DFT results

compound, functional, remark, "ΔE_form (ref. CH4(g), NH3(g), H2O(g), H2(g)) [eV]"
CH3NC(CH3)(O)NCH3* on Ni(111), rev-vdW-DF2, this method missed its lab check, 4.41